wurtzite-structure GaN containing 8.33 at.% lithium and 16.7 at.% hafnium relative to total cations, stress-free, one quasi-random Ga36Hf8Li4N48 cell, single domain | GGA-PBEsol (remark: not checked against measurements) | piezoelectric constant e33: 1.56 C/m² | piezoelectric constant e31: -0.42 C/m² | piezoelectric constant e15: -0.28 C/m² | piezoelectric constant e31,f of a clamped film: -1.07 C/m²
a-SiOCN (11 at.% H, Si40O40N18C10H14 supercell), reaction Si-N + H2 → Si-H + H-N of one molecule with one Si-N bond, at the bond with the lowest transition state found | r2SCAN on r2SCAN+rVV10 geometries (remark: barely checked against measurements; the glass is a bond-switching model; probably about 0.2 eV too low, to judge by coupled cluster on molecules) | activation barrier (from the molecule's lowest state beside the bond): 1.90 eV
gas-phase dissociative ionization e⁻ + SeH(NMe2) → SeH⁺ + NMe2 + 2 e⁻ | CCSD(T)//ωB97X-D3(BJ) (remark: not checked against measurements) | thermochemical threshold energy at 0 K: 11.80 eV
intermediate in the aqueous cleavage of the Si-F bond of Si(OH)3-F by OH⁻, 3 further explicit waters, etchant at 1 mol/L, associative path; at this point: adduct | B3LYP-D4/C-PCM | Si-F distance (bond to the leaving group): 1.770 Å
added Rh atom in a-SiN:H (H content 20 at.%), mean over cells' lowest sites | r²SCAN (remark: not checked against measurements; the glass is a bond-switching model; the guest binds to a flaw of the glass in some cells; inside a band) | transition level above valence band (+3/+2): -0.52 eV
the reaction Ru(cyclo[CCHCHCHCH])(Cp)* → Ru(Cp)* + cyclo[CCHCHCHCH]* on Al-terminated RuAl(100) | harmonic transition-state theory on optB88-vdW//rev-vdW-DF2 (remark: the same calculation in rev-vdW-DF2 missed its lab check on barriers) | log10 of the forward rate constant in s⁻¹ (200 °C): 6.6 | log10 of the forward rate constant in s⁻¹ (300 °C): 7.7 | log10 of the forward rate constant in s⁻¹ (400 °C): 8.5 | log10 of the backward rate constant in s⁻¹ (300 °C, per site at unit coverages): 6.7
α-cristobalite SiO2(101) with 4.9 single Si-OH groups per nm², etch step (*O)3Si(OH) + HI(g) → (*O)3SiI + H2O(g) (HI replacing OH), 1.63 nm² cell | transition-state theory on rev-vdW-DF2//r2SCAN+rVV10 (remark: r2SCAN+rVV10 missed its lab check on barriers) | log10 of the rate of crossing the barrier in s⁻¹ (from the gas at 1 Torr, per free site, 25 °C): -12.3 | log10 of the rate of crossing the barrier in s⁻¹ (from the gas at 1 Torr, per free site, 250 °C): -6.2 | log10 of the rate of crossing the barrier in s⁻¹ (from the gas at 1 Torr, per free site, 600 °C): -2.9 | log10 of the rate constant of crossing the barrier in s⁻¹ (from the adsorbed state, 25 °C): -5.9 | log10 of the rate constant of crossing the barrier in s⁻¹ (from the adsorbed state, 250 °C): 1.9
WO3 (P21/c), interstitial K | r²SCAN | distance from the K atom to its nearest neighbour, O (charge +1): 2.45 Å